Calculated properties

Within binary-encounter-Bethe (BEB) theory on G0W0 levels//ωB97X-D3(BJ), gaseous Ru(NH2) (name: amidoruthenium) (remark: not checked against measurements) is found to have a total electron-impact ionization cross section at 50 eV of 11.3 Å², a total electron-impact ionization cross section at 70 eV of 11.6 Å², a total electron-impact ionization cross section at 100 eV of 11.1 Å², a total electron-impact ionization cross section at 200 eV of 8.80 Å², a total electron-impact ionization cross section at 500 eV of 5.19 Å² and a total electron-impact ionization cross section at 1000 eV of 3.15 Å². One impact of a neutral 50 eV Ar atom on surface-fluorinated monoclinic HfO$_2$($\bar{1}$11) (F areal density 18.3 nm⁻²) (incident along the surface normal, path 1.88 Å from F at 1.8 Å above the top and 1.18 Å from F at 1.2 Å above the top, substrate at 0 K, depths relative to the highest host atom, positive downward) was studied in r2SCAN molecular dynamics (remark: one trajectory, not a mean), where its kinetic energy of the projectile (at 30.8 fs) equals 11.75 eV, its kinetic energy of the projectile (at 151.4 fs) equals 0.40 eV, its kinetic energy of the projectile (at 271.1 fs) equals 2.30 eV, its kinetic energy of the projectile (at 325.1 fs) equals 2.47 eV and its kinetic energy of the projectile (at 397.1 fs) equals 2.45 eV. Within RPBE//rev-vdW-DF2, the reaction Ru(dmpd)2* → Ru(CH3C(CH)CHC(CH2)CH3)(dmpd)* + H* on Ru(0001) precovered with 5.0 O per nm² (1.59 nm² cell, dmpd: 2,4-dimethylpentadienyl) (remark: any barrier to entering the layer is left out) is found to have an energy of the transition state relative to the gas-phase reactant of 1.77 eV. amorphous indium gallium tin oxide (In:Ga:Sn = 1:1:1 in atomic ratio) with interstitial hydrogen was studied in r²SCAN (remark: a learned potential made the glass; not checked against measurements; the RPA puts such levels lower in energy; some of its traps are shallow in r2SCAN, and may ionise in a larger cell), where its standard deviation over sites of the transition level (+1/-1) equals 0.21 eV and its standard deviation over sites of the transition level (+1/-1, after any downhill hop at each charge) equals 0.21 eV. A surface Cu atom (bonded to 8 Cu, and to 2 C of the adsorbate; 0.2 Å above the adsorbate-free surface's top heavy atom) beside intact adsorbed hexafluoroacetylacetone (enol) on bare Cu(100) (coverage 0.99 per nm²) was studied in r2SCAN ΔSCF on r2SCAN+rVV10 geometries (remark: its lab check passed, but had no case like this), where its core-level Cu 2p3/2 binding energy (from the Fermi level, calibrated to one measured line) equals 932.72 eV, its core-level Cu 2p3/2 binding-energy shift (relative to the substrate's own line) equals -0.09 eV, its initial-state part of the Cu 2p3/2 shift (relative to the substrate's own line) equals -0.23 eV and its final-state (screening) part of the Cu 2p3/2 shift (relative to the substrate's own line) equals 0.14 eV. Within r²SCAN, an O atom (bonded to 1 In and 2 Ga; 3.94 Å from the defect) at interstitial H (charge -1; as a hydroxyl; nearest metals Ga at 2.6 Å, In at 2.7 Å, In at 2.7 Å, In at 2.8 Å and Ga at 3.0 Å) in amorphous In-Ga oxide (In:Ga = 2:1) (remark: not checked against measurements; a learned potential made the glass; it may ionize in a larger cell; metals trap two of the electrons, and in HSE06 such forms are almost never as stable as charge +1; without the cell's charged background, about 0.2 eV higher per unit of positive charge; with the core hole its sign may differ) is found to have an initial-state O 1s binding-energy shift (relative to its element's mean in the defect-free film) of -0.18 eV and an initial-state O 1s binding-energy shift (relative to the same atom without the defect) of -0.05 eV. CO_ad on the Si termination of tetragonal WSi$_2$(112) already bearing O adatoms at an areal density of 12.9 nm⁻² (1.24 nm² of surface per periodic cell) was studied in RPBE//rev-vdW-DF2 (remark: the same calculation in rev-vdW-DF2 missed its lab check on clean surfaces; the surface itself rearranges; may include a further rebuilding of the surface), where its adsorption energy (negative if bound) equals -0.49 eV and its change in adsorption energy from the clean surface (positive if weaker) equals -0.09 eV. a 4-atom In cluster on Si(111), with one CH3 on each top Si atom (unreacted with the surface) was studied in rev-vdW-DF2 (remark: the same calculation in r2SCAN+rVV10 missed its lab check), where its energy of the heaped or upright form less the flat-lying form equals 0.19 eV. A surface O atom (bonded to 2 Si, and to Hf of the adsorbate; 1.5 Å below the adsorbate-free surface's top heavy atom) beside intact adsorbed Hf(OEt)4 on amorphous SiO$_2$ bearing 4.1 silicon-bound CH$_3$ groups per square nanometer (surface concentration Γ = 0.34 nm⁻²) was studied in r2SCAN ΔSCF on r2SCAN+rVV10 geometries (remark: its lab check passed, but had no case like this; one small patch, and a learned potential made the glass), where its core-level O 1s binding energy (from the vacuum level of the adsorbate-free surface, calibrated to one measured line) equals 537.34 eV, its core-level O 1s binding-energy shift (relative to the substrate's own line) equals 0.01 eV, its initial-state part of the O 1s shift (relative to the substrate's own line) equals 0.06 eV and its final-state (screening) part of the O 1s shift (relative to the substrate's own line) equals -0.05 eV. Within PBEsol, polar orthorhombic (Pca21) HfO2 with Sr on 6.25% of the cation sites and Ta on 12.5% of the cation sites (stress-free, one quasi-random Hf26Ta4Sr2O64 cell) (remark: not checked against measurements) is found to have a mean optical permittivity of 5.21. Within r2SCAN on r2SCAN+rVV10 geometries, a Cl atom (in ClH2Si; bonded to Si, and to La of the surface) of reacted SiH2Cl2 (split into ClH2Si (on La and O) and Cl (on La)) on hexagonal La$_2$O$_3$ with a bare (0001) surface (surface concentration Γ = 0.83 nm⁻²) (remark: other products may be lower; a little less sure, as it converged slowly) is found to have a Bader charge of Cl (with the core hole, counting its charge) of 0.00 e and an adsorbate's gain of Bader electrons with the core hole (which overstates the charge transfer) of 0.14. The ($\mathrm{C_{O}}$ + $\mathrm{C_{O}}$) complex in corundum (Al$_2$O$_3$) (charge 0, spin 1, about C1 symmetry, nucleus: Al with 5 O at 1.87 to 2.02 Å and 1 C at 1.97 Å, 2.78 Å from the atom with the most spin) was studied in PBEsol on HSE06 geometries (remark: the isotropic part lacks core polarization), where its isotropic ²⁷Al hyperfine coupling a equals 97.0 MHz and its axial ²⁷Al hyperfine coupling b (A∥ = a + 2b) equals 5.75 MHz. *CH$_3$OH → *CH$_3$O + *H on (CH$_3$)$_3$CN*-precovered Mo(321), 3.0 (CH$_3$)$_3$CN* nm⁻² (1.67 nm² of surface per periodic cell) was studied in RPBE//rev-vdW-DF2 (remark: not checked against measurements; the layer has a lower arrangement that the search missed; the search may have missed a lower arrangement of the layer), where its reaction energy (each species adsorbed separately) equals -1.58 eV. An O atom (bonded to 3 In and 1 Zn; 2.70 Å from the defect) at an O vacancy holding one H (charge +1; as H on metal; the missing O was bonded to 3 In; nearest metals In at 2.1 Å, In at 2.2 Å, In at 2.2 Å, In at 3.0 Å and In at 3.5 Å) in amorphous In-Ga-Zn oxide (In:Ga:Zn = 4:1:1) was studied in r²SCAN (remark: not checked against measurements; a learned potential made the glass; without the cell's charged background, about 0.2 eV higher per unit of positive charge; with the core hole its sign may differ), where its initial-state O 1s binding-energy shift (relative to its element's mean in the defect-free film) equals 0.77 eV and its initial-state O 1s binding-energy shift (relative to the same atom without the defect) equals 0.37 eV. Within rev-vdW-DF2, the band of the Hf-N stretch of NH2 bonded to Hf (one mode per cell) at the reacting site before the step N-HfCl2(NH2)* + NH3 → N-HfCl(NH2)2* + HCl (earlier: HfCl4 binds at N-H and loses Cl as HCl, then NH3 replaces the grafted group's Cl with NH2, releasing HCl) on β-Si$_3$N$_4$(0001) with NH$_2$ and NH coverages of 6.0 and 6.0 nm⁻² (cell covering 1.5 square nanometres) is found to have a mean length of the stretching bonds of 2.119 Å. H interstitial near the GeO$_2$–Ge(001) interface (7.7 Å on the Ge side of interface 2, coordinated by 2 Ge at charge +1 and by 1 Ge at charge -1) was studied in HSE06 (remark: one site in one model; a metastable level; its depth differs with its charge; this method missed its lab check), where its transition level above valence band of Ge (0/-1) equals 0.22 eV, its transition level below conduction band of Ge (0/-1) equals 0.45 eV, its transition level above valence band of amorphous GeO2 (0/-1) equals 3.41 eV and its transition level below conduction band of amorphous GeO2 (0/-1) equals 1.77 eV. Within rev-vdW-DF2 with spin-orbit coupling, a bilayer of α-In2Se3-type In2Te3 (fourfold side down) in AbBcA CbBaC stacking (sites labeled bottom to top, uppercase for anions and lowercase for cations) (remark: not checked against measurements; rough, as the gap is nearly or fully closed; a layer's own planes slip at some shifts, so it may keep its form only by symmetry) is found to have a valence band maximum relative to the vacuum above (at Γ) of -5.486 eV, a share of the valence band maximum on layer 1 from the bottom of 73 %, a share of the valence band maximum on layer 2 from the bottom of 27 %, a conduction band minimum relative to the vacuum above (at 0.90 of the way from Γ to M) of -5.489 eV, a share of the conduction band minimum on layer 1 from the bottom of 94 % and a share of the conduction band minimum on layer 2 from the bottom of 6 %. O on S's site next to Ti on Mo's site in 2H-MoS2 (space group P63/mmc) (2H polytype, at the measured lattice, charge -2, Cs symmetry, local vibrational mode: the highest of 3) was studied in r²SCAN, where its share of the mode's kinetic energy (on the defect's O) equals 0.81, its share of the mode's kinetic energy (on a nearby S) equals 0.04, its share of the mode's kinetic energy (on a Ti 2.02 Å from the defect's O) equals 0.04, its share of the mode's kinetic energy (on a Mo 2.05 Å from the defect's O) equals 0.04, its share of the mode's kinetic energy (on a Mo 2.06 Å from the defect's O) equals 0.04 and its angle of the motion from the c axis (for the defect's O) equals 11 degrees. the gas-phase reaction GeCl$_4$ + CH$_3$C(O)OH → GeCl$_3$OC(CH$_3$)(O) + HCl was studied in CCSD(T)//ωB97X-D3(BJ) (remark: the same calculation in ωB97M-V missed its lab check on activation energies; its basis overbinds saddles with such heavy atoms, so the barrier is probably too low), where its activation enthalpy at 298 K (from separated reactants, singlet path) equals 66.6 kJ/mol. Within PBEsol + harmonic transition-state theory on rescaled r2SCAN geometries and vibrations, F diffusing interstitially in NW (space group No. 221) (ground state F on a N site with the N atom pushed out, 1 bar F$_2$, dilute limit, no compound formation) (remark: not checked against measurements; the lowest interstitial has a host atom off its site, which may take a high barrier to reach; in the undisturbed crystal it would dissolve less, bind to vacancies much more strongly and perhaps move faster; a lower path may have been missed; reaching this path from the most stable site may cost more; beyond the dilute limit, so only a formal value) is found to have a log10 of the permeability in atoms/(m s) (100 °C) of -31.7, a log10 of the permeability in atoms/(m s) (400 °C) of -9.4 and a log10 of the permeability in atoms/(m s) (800 °C) of 1.0. A Zn atom (neighbours O at 1.93, 1.95 and 2.02 Å; H at 1.75 Å; nearest metal Zn at 2.67 Å; 1.75 Å from the defect) at an O vacancy with one H 3.3 Å away (charge 0; as H on metal; the missing O was bonded to 4 Zn; the metals nearest to the vacant site are In at 1.8 Å, Zn at 2.0 Å, Zn at 2.1 Å, In at 2.5 Å and Zn at 3.4 Å) in a-InZnO (In:Zn = 1:5) was studied in LAK on r2SCAN geometries (remark: a learned potential made the glass; it may ionize in a larger cell; this form is never the stable one in HSE06), where its net s spin on the atom (in its PAW sphere) equals -0.003 electrons, its net p spin on the atom (in its PAW sphere) equals 0.001 electrons and its net d spin on the atom (in its PAW sphere) equals 0.007 electrons. Within r²SCAN, an O atom (bonded to 2 In and 2 Zn at 2.04 to 2.14 Å) in amorphous indium gallium zinc oxide with an atomic ratio of In:Ga:Zn = 5:1:3 (pristine, quenched model 6) (remark: such values missed their lab check; a learned potential made the glass) is found to have a quadrupole coupling C_Q of ¹⁷O of 4.45 MHz and a field-gradient asymmetry η of 0.65. Zn2SnO4 (P4122) with W on 25% of the Sn sites (3.1×10²¹ cm⁻³) (periodic array of neutral dopants, at the undoped r2SCAN lattice, no spin-orbit coupling) was studied in r²SCAN (remark: not checked against measurements; dopant states pin the Fermi level, so the carrier count is an estimate), where its shift on doping of the lowest level into which the valence band edge splits (majority spin) equals -0.252 eV, its spectral weight of the lowest level into which the valence band edge splits (majority spin) equals 22 %, its shift on doping of the second-lowest level into which the valence band edge splits (majority spin) equals -0.019 eV, its spectral weight of the second-lowest level into which the valence band edge splits (majority spin) equals 36 %, its shift on doping of the third-lowest level into which the valence band edge splits (majority spin) equals 0.031 eV and its spectral weight of the third-lowest level into which the valence band edge splits (majority spin) equals 37 %. the breaking of the Si-N bond of Si(OSiH$_3$)(NH$_2$)$_2$-NHSiH$_3$ by HF together with H$_3$PO$_4$ in water (silicon oxynitride cluster model) (3 more waters included explicitly, 1 mol dm⁻³ etchant with its components already associated, proceeds associatively) was studied in r2SCAN-D4/SMD//B3LYP-D4 (remark: this method missed its lab check), where its Gibbs energy of the first transition state relative to the separated reactants (Si-F forms, 25 °C) equals -4.2 kJ/mol, its Gibbs energy of the first intermediate relative to the separated reactants (adduct, 25 °C) equals -56.6 kJ/mol, its Gibbs energy of the second intermediate relative to the separated reactants (adduct, 25 °C) equals -78.3 kJ/mol, its Gibbs energy of the third transition state relative to the separated reactants (Si-O forms, 25 °C) equals -41.2 kJ/mol, its Gibbs energy of the third intermediate relative to the separated reactants (adduct, 25 °C) equals -73.7 kJ/mol and its Gibbs energy of the fourth transition state relative to the separated reactants (2 H transfers, 25 °C) equals -70.9 kJ/mol. A $\mathrm{Ta_{Zr}}$ center in monoclinic O$_2$Zr (space group No. 14) (charge 0, spin 1/2, about C1 symmetry, nucleus: Ta with 7 O at 2.01 to 2.23 Å, part of the defect and with the most spin) was studied in HSE06 (remark: transition-metal guests' couplings missed their lab check; the orbital term is left out, and may be large; the isotropic part lacks core polarization; in a test radical the isotropic part was over 25% off the all-electron value), where its axial ¹⁸¹Ta hyperfine coupling b (A∥ = a + 2b) equals 78.7 MHz. Within r²SCAN, the ($\mathrm{Be_{Ga}}$ + $\mathrm{F_{i}}$) complex in GaN (charge 0, C1 symmetry, local vibrational mode: the highest of 5) (remark: may lie within the host's longitudinal optical band) is found to have a share of the mode's kinetic energy (on an N 1.80 Å from the defect's Be) of 0.50, a share of the mode's kinetic energy (on the defect's F) of 0.11, a share of the mode's kinetic energy (on the defect's Be) of 0.07, a share of the mode's kinetic energy (on an N 1.53 Å from the defect's F) of 0.06, a share of the mode's kinetic energy (on an N 1.72 Å from the defect's Be) of 0.03 and a share of the mode's kinetic energy (on an N 1.74 Å from the defect's Be) of 0.03. the aqueous cleavage of the Ga-O bond of Ga(OH)2(H2O)-OSn(OH)3 (a cluster model of an oxide of In, Ga, Zn or Sn, such as IGZO or ITO) by HF2⁻ (3 additional explicit water molecules, 1 M etchant, pathway in which the metal first binds the incoming group) was studied in ωB97M-V/SMD//B3LYP-D4 (remark: this method missed its lab check; includes the metal's uptake of water; the metal may hold too few waters; forms with a further bridge, which can be much lower, were left out), where its Gibbs energy of the first intermediate relative to the separated reactants (with the bond whole and a new group other than water on the metal, 25 °C) equals -88.7 kJ/mol, its Gibbs energy of the second transition state relative to the separated reactants (Ga-F forms and H transfer, 25 °C) equals -82.9 kJ/mol, its Gibbs energy of the second intermediate relative to the separated reactants (with the bond whole and a new group other than water on the metal, 25 °C) equals -113.4 kJ/mol and its Gibbs energy of the third transition state relative to the separated reactants (Ga-O breaks, 25 °C) equals -77.0 kJ/mol. Fe cluster with 5 atoms on Ta(110) (minimum-energy configuration found, non-reacted with the surface) was studied in RPBE (remark: the same calculation in r2SCAN+rVV10 missed its lab check), where its binding energy per atom against isolated adatoms (positive if bound) equals 0.13 eV, its energy to detach one atom as an isolated adatom equals 0.17 eV, its energy per atom relative to the bulk metal equals 0.16 eV, its binding energy per atom against free atoms (positive if bound) equals 4.11 eV and its energy to split into adsorbed clusters of 3 and 2 atoms equals 0.30 eV. Within RPBE//rev-vdW-DF2, *CH$_3$C(CH$_2$)$_2$NH$_2$ → *CH$_3$C(CH)(CH$_2$)NH$_2$ + *H over Pt(111) is found to have an activation barrier from the adsorbed reactant of 1.41 eV. A C atom (bonded to N and 3 C; C-N 1.44 Å, C-C 1.54 Å) of intact adsorbed W(NtBu)2(NMe2)2 on bare C54-TiSi2(001) (coverage 0.64 per nm²) was studied in r2SCAN on r2SCAN+rVV10 geometries (remark: the thin slab distorts; the surface is metastable, as it has a lower form; partly dissociated, with a bond stretched by over 18%; a bond of the surface opens), where its Bader charge of C (ground state) equals 0.49 e, its Bader charge of C (with the core hole, counting its charge) equals -0.62 e and its adsorbate's gain of Bader electrons with the core hole (which overstates the charge transfer) equals 0.66. An N atom (bonded to 6 Ti at 2.04 to 2.26 Å; 2.0 Å from the defect's centre; 4.3 Å into the electrode from the electrode's other outer plane) at interstitial H (3.3 Å into the electrode from the electrode's outer plane) in a stack of monoclinic ZrO2(010) between TiN(001) electrodes with 5.5 more O per nm² was studied in LAK ΔSCF on r2SCAN geometries (remark: atoms' shifts narrowly missed their lab check; one small model of the interface; a lower structure may be missing), where its core-level N 1s binding energy (from the Fermi level, calibrated to one measured line) equals 396.95 eV and its core-level N 1s binding-energy shift (relative to the mean line inside the electrode without the defect) equals -0.16 eV. Within r2SCAN+rVV10 on rev-vdW-DF2 geometries, an ordered monolayer of the alcohol C10H5F17O (R-OH → RO* + H*, R = 1H,1H,2H,2H-perfluorodecyl, H* on a surface anion) on bare rutile GeO2(110) (2.8 molecules per nm², 1 per cell) (remark: not checked against measurements; sensitive to the slab's thickness) is found to have a reaction energy per molecule (from the uncoated surface and the gas, negative if favourable) of -2.46 eV.